DFT results

formula; functional; remark; thermodynamic threshold (T = 0 K) [eV]
reaction CBrI2(g) + e⁻ → CBrI⁺(g) + I(g) + 2e⁻; r2SCAN-D4//ωB97X-D3(BJ); not checked against measurements; 10.16
gas-phase dissociative ionization e⁻ + GaH2(NMe3) → GaH2 + NMe3⁺ + 2 e⁻; B2GP-PLYP-D3(BJ)//ωB97X-D3(BJ); not checked against measurements; 8.69
reaction MnH2(g) + e⁻ → MnH⁺(g) + H(g) + 2e⁻; CCSD(T)//ωB97X-D3(BJ); not checked against measurements; 10.04
OAc⁻ formation from ZrCl3(OAc) by gas-phase DEA with loss of neutral ZrCl3; r2SCAN-D4//ωB97X-D3(BJ); not checked against measurements; 2.15
electron-induced dipolar dissociation of gaseous SiF2(SH) into F⁻ and SiF(SH)⁺; ωB97M-V//ωB97X-D3(BJ); not checked against measurements; 10.54
ionizing collision of an electron with a free RuI2 molecule producing RuI + I⁺ + 2e; r2SCAN-D4//ωB97X-D3(BJ); "not checked against measurements; includes a large, rough spin-orbit shift"; 13.37
the gas-phase ion-pair formation e⁻ + HfCl3(OPh) → HfCl3⁺ + OPh⁻ + e⁻; B2GP-PLYP-D3(BJ)//ωB97X-D3(BJ); not checked against measurements; 10.24
gas-phase dissociative ionization e⁻ + ZnEt(OiPr) → ZnEt + OiPr⁺ (rearranged) + 2 e⁻; B2GP-PLYP-D3(BJ)//ωB97X-D3(BJ); not checked against measurements; 9.40
gas-phase dissociative electron attachment e⁻ + Sn(NMe2)4 → Sn(NMe2)3⁻ + NMe2; ωB97M-V//ωB97X-D3(BJ); not checked against measurements; 0.12
gas-phase negative ion formation via e⁻ + SbO(OH) → Sb(OH)⁻ + O; PBE0-D3(BJ)//ωB97X-D3(BJ); not checked against measurements; 3.56
the gas-phase dissociative electron attachment e⁻ + HfCp2Cl → HfCp2 + Cl⁻; B2GP-PLYP-D3(BJ)//ωB97X-D3(BJ); "not checked against measurements; a ground state's spin is unsure"; 1.99
gas-phase negative ion formation via e⁻ + SnH2Cl2 → SnH2Cl⁻ + Cl; r2SCAN-D4//ωB97X-D3(BJ); not checked against measurements; 1.36